Calculated properties

## amorphous SiO₂ film surface with an areal OH density of 4.1/nm², reaction O-H* + HfCp(NMe2)3 → O-Hf(C5H5)(NMe2)2* + HNMe2 (HfCp(NMe2)3 = (cyclopentadienyl)tris(dimethylamido)hafnium) at a full inhibitor layer of bis(dimethylamino)dimethylsilane (bound by SiMe2(NMe2)2 + H* → SiC4H12N* + C2H7N; 2.1 per nm²), less one molecule per cell,, 1.45 nm² periodic slab, gas held at 10 Pa
transition-state theory on rev-vdW-DF2//r2SCAN+rVV10 results
remark: not checked against measurements; one patch of a glass that a learned potential made; the reference layer relaxed to a lower form; the slab has a lower form; with estimated vibrations
log10 of the net rate per site in s⁻¹ at 150 °C, ignoring competing reactions: 3.4
log10 of the net rate per site in s⁻¹ at 250 °C, ignoring competing reactions: 2.2
log10 of the net rate per site in s⁻¹ at 350 °C, ignoring competing reactions: 1.4